Simulation summary

Ca8PdSn2 in C2/m by r2SCAN -> elastic constant C11 46.2 GPa, elastic constant C12 22.9 GPa, elastic constant C13 15.8 GPa, elastic constant C22 60.4 GPa, elastic constant C23 21.8 GPa, elastic constant C33 48.4 GPa